{"compound": "glassy InGaZnO₄", "system": "O atom (bonded to 1 In and 2 Ga; 2.91 Å from the defect) at an O vacancy holding two H (charge 0; as one H on metal and a hydroxyl; the missing O was bonded to 3 In; nearest metals In at 2.0 Å, In at 2.1 Å, In at 2.3 Å, Zn at 3.0 Å and Zn at 3.2 Å)", "method": "DFT-r2SCAN", "remark": "such values missed their lab check; a learned potential made the glass; it may ionize in a larger cell; includes a lasting rearrangement of the glass", "quadrupole coupling C_Q of ¹⁷O [MHz]": 5.79, "field-gradient asymmetry η": 0.04}